DFT results

Cs2TlVSe4 (I-42m) / LDA / atomic volume: 31.9 Å³/atom
Sr9Te2Se (C2/m) / MACE-MPA-0 (machine-learned potential) / atomic volume: 47.4 Å³/atom